LDA run on (10-11)-oriented IrCo surface (R-3m), 9.1 Å slab (remark: doubtful: the cells may differ in a second way, such as a distortion that only some of them made, so their differences needn't come from the stated change) finished: density of electronic states g(E) within roughly 0.2 eV on either side of the Fermi level = 1.305 states/eV per atom, spin polarization near E_F = -18.05 %, maximum site-projected spin moment = 1.757 Bohr magnetons
HSE06 run on Ti4MoN4 (I4/m) finished: density of electronic states g(E) within roughly 0.2 eV on either side of the Fermi level = 0.203 states/eV per atom
r2SCAN+SOC run on (100)-oriented CsCuF3 surface (I4/mcm), 6.5 Å slab (remark: doubtful) finished: density of electronic states g(E) within roughly 0.2 eV on either side of the Fermi level = 0.225 states/eV per atom
HSEsol run on Ti6C2O (P42/mnm), (001) surface, 9.2 Å film (remark: doubtful: the k-mesh, or the interpolation on it, may be too coarse) finished: density of electronic states g(E) within roughly 0.2 eV on either side of the Fermi level = 0.461 states/eV per atom
MVS run on La3Pt2Cu4, (001)-cut slab, ~8 Å thick ({10-11} of the parent hexagonal lattice), outermost Cu replaced by Au finished: density of electronic states g(E) within roughly 0.2 eV on either side of the Fermi level = 0.516 states/eV per atom
TM run on Mg5Cu, (10-10) film, about 9 Å thick ({11-20} on the underlying hexagonal axes), with Ag for the outermost Mg finished: density of electronic states g(E) within roughly 0.2 eV on either side of the Fermi level = 0.374 states/eV per atom
PBEsol run on Fe2CoNi (R3m) finished: density of electronic states g(E) within roughly 0.2 eV on either side of the Fermi level = 1.337 states/eV per atom, Fermi velocity averaged over the Fermi surface = 2.159 10⁵ m/s, spin polarization near E_F = -36.79 %, maximum site-projected spin moment = 2.458 Bohr magnetons
vdW-DF-cx run on (100)-oriented Nb2W2Mo3 surface (C2/m), 9.9 Å slab finished: density of electronic states g(E) within roughly 0.2 eV on either side of the Fermi level = 0.855 states/eV per atom
r2SCAN run on MgSc3Zn (Cmcm), (001) surface, 9.4 Å film finished: density of electronic states g(E) within roughly 0.2 eV on either side of the Fermi level = 1.139 states/eV per atom
r2SCAN+SOC run on CsCuAs (C2/m) finished: density of electronic states g(E) within roughly 0.2 eV on either side of the Fermi level = 0.624 states/eV per atom
PBEsol run on Sr4Ag (Fdd2) finished: density of electronic states g(E) within roughly 0.2 eV on either side of the Fermi level = 0.917 states/eV per atom
HSE12s run on (110)-oriented Hf4MoPd3 surface (P4/mmm), 9.2 Å slab finished: density of electronic states g(E) within roughly 0.2 eV on either side of the Fermi level = 0.693 states/eV per atom
mBEEF run on (110)-oriented LaSc2Al3 surface (P4/mmm), 7.3 Å slab finished: density of electronic states g(E) within roughly 0.2 eV on either side of the Fermi level = 0.957 states/eV per atom
LDA run on RhNiZn2 (Fm-3m), (110) surface, 6.2 Å film finished: density of electronic states g(E) within roughly 0.2 eV on either side of the Fermi level = 0.642 states/eV per atom
HSEsol run on ZrPd4Al3 (R-3m) finished: density of electronic states g(E) within roughly 0.2 eV on either side of the Fermi level = 0.475 states/eV per atom
BLYP run on Ir8Cu (I4/mmm) finished: density of electronic states g(E) within roughly 0.2 eV on either side of the Fermi level = 1.147 states/eV per atom